Calculated properties

According to r²SCAN+U, nickel orthotitanate (Ni<sub>2</sub>TiO<sub>4</sub>) (space group Cmmm) has a shear modulus of 78 GPa and a Young's modulus of 199 GPa.